Computed values

Q: What does r2SCAN meta-GGA give for YCo3C [Pm-3m]?
A: The absorption of a small sphere in water (400 to 700 nm) is 13 μm²/μm³ and the absorption of a small sphere in water (700 to 1350 nm) is 4.3 μm²/μm³.

Task: estimate the r²SCAN shifted to the HSE06 gap result for cubic antiperovskite Ca3BiN.
Answer: direct absorption at 589 nm 8.7 per μm and efficiency of an ideal solar cell 0.5 μm thick by direct absorption 30.9 %

Task: estimate the r2SCAN meta-GGA result for Eu6AsO12 [R-3].
Answer: volume 14 Å³ per atom

Q: What does r2SCAN meta-GGA give for orthorhombic Y2Ni2Pt [Immm, orthorhombic]?
A: The energy of formation is -0.7 eV per atom.